Rb2TlCaBr5 (space group P4/mmm); HSE; calculated minimum direct band gap 4.20 eV; calculated band gap with SOC 3.87 eV; calculated minimum direct band gap with spin-orbit coupling 3.87 eV
Cu3TaTe2Se2 (space group Cmm2); GW (G₀W₀@r2SCAN); calculated minimum direct band gap 2.33 eV; quasiparticle weight at the valence band maximum 0.74; quasiparticle weight at the conduction band minimum 0.76; calculated band gap with SOC 1.81 eV; calculated minimum direct band gap with spin-orbit coupling 2.27 eV
Rb3Mg2HgCl9 (space group P-3m1); HSE; calculated minimum direct band gap 3.57 eV; calculated band gap with SOC 3.48 eV; calculated minimum direct band gap with spin-orbit coupling 3.53 eV
Rb3Ca2PaO6 (space group C2/m); HSE; calculated minimum direct band gap 5.38 eV; calculated band gap with SOC 5.03 eV; calculated minimum direct band gap with spin-orbit coupling 5.13 eV